formula, case, method, remark, "log10 of the barrier-crossing rate constant in s⁻¹, from an intermediate, at 25 °C", "log10 of the barrier-crossing rate constant in s⁻¹, from an intermediate, at 250 °C", "log10 of the barrier-crossing rate constant in s⁻¹, from an intermediate, at 600 °C"
α-quartz SiO2(0001) at a coverage of 9.7 F nm⁻², "etch step (*O)SiF3 + HF(g) + NH3(g) → *OH + NH3(g) + SiF4(g) (HF breaking the last Si-O back bond, with NH3 as the proton's relay; once the site has reacted with 1 HF), 1.44 nm² slab model", transition-state theory on rev-vdW-DF2//r2SCAN+rVV10, r2SCAN+rVV10 missed its lab check on barriers; a barrierless path may exist; the products lie above the transition state, 1.4, 6.1, 8.7